Calculated properties

monoclinic titanium carbide (Ti10C9) (C2/c)
functional: r2SCAN meta-GGA
density of states at the Fermi energy: 0.25 per eV per atom

orthorhombic intermetallic Ti4Mn3Co (Pmmm)
functional: r2SCAN meta-GGA
density of states at the Fermi energy: 0.79 per eV per atom

hexagonal intermetallic Na3Pd3Cd2 (P-62m)
functional: r2SCAN meta-GGA
density of states at the Fermi energy: 0.25 per eV per atom

monoclinic intermetallic La2RuCuZn (P21/m)
functional: r2SCAN meta-GGA
density of states at the Fermi energy: 0.66 per eV per atom

orthorhombic intermetallic Y3Pd (Cmcm)
functional: r2SCAN meta-GGA
density of states at the Fermi energy: 0.85 per eV per atom

monoclinic intermetallic Pt2Ag4Au3 (C2/m)
functional: r2SCAN meta-GGA
density of states at the Fermi energy: 0.33 per eV per atom

tetragonal niobium nickel boride (NbNi2B2) (I4/mmm)
functional: r2SCAN meta-GGA
density of states at the Fermi energy: 0.42 per eV per atom

Mg5InGa4 (P4/mmm)
functional: r2SCAN meta-GGA
density of states at the Fermi energy: 0.34 per eV per atom

cubic palladium silver boride (Pd3AgB) (Pm-3m)
functional: r2SCAN meta-GGA
density of states at the Fermi energy: 0.089 per eV per atom

cubic intermetallic Ba3Pd4Ga4 (I-43m)
functional: r2SCAN meta-GGA
density of states at the Fermi energy: 0.57 per eV per atom

monoclinic intermetallic La4CoPd (C2/c)
functional: r2SCAN meta-GGA
density of states at the Fermi energy: 0.88 per eV per atom

SrZnSn2 (P21/m)
functional: r2SCAN meta-GGA
density of states at the Fermi energy: 0.23 per eV per atom

monoclinic vanadium chromium zinc carbide (V4Cr2Zn3C3) (C2/c)
functional: r2SCAN meta-GGA
density of states at the Fermi energy: 0.33 per eV per atom

trigonal Th2AsI2 (P-3m1)
functional: r²SCAN+rVV10
density of states at the Fermi energy: 0.44 per eV per atom

trigonal Nb6C2N (P-3m1)
functional: r2SCAN meta-GGA
density of states at the Fermi energy: 0.34 per eV per atom

orthorhombic intermetallic ZrIr (Cmcm)
functional: r2SCAN meta-GGA
density of states at the Fermi energy: 0.64 per eV per atom

SrCuGa2 (Cmcm)
functional: r2SCAN meta-GGA
density of states at the Fermi energy: 0.38 per eV per atom

rhombohedral calcium plutonium ruthenium nitride (Ca4Pu3RuN8) (R-3m)
functional: r2SCAN meta-GGA
density of states at the Fermi energy: 0.24 per eV per atom

orthorhombic gold tin arsenide (Au14SnAs) (Amm2)
functional: r2SCAN meta-GGA
density of states at the Fermi energy: 0.27 per eV per atom

tetragonal intermetallic ScTi2Ir3 (P4/mmm)
functional: r2SCAN meta-GGA
density of states at the Fermi energy: 0.66 per eV per atom

monoclinic intermetallic CaY3Co (C2/m)
functional: r2SCAN meta-GGA
density of states at the Fermi energy: 0.65 per eV per atom

orthorhombic intermetallic YThOsGa (Amm2)
functional: r2SCAN meta-GGA
density of states at the Fermi energy: 0.72 per eV per atom

Ca2MnRh3As4 (P-4m2)
functional: r2SCAN meta-GGA
density of states at the Fermi energy: 0.60 per eV per atom

W3Fe (Cmmm)
functional: r2SCAN meta-GGA
density of states at the Fermi energy: 0.49 per eV per atom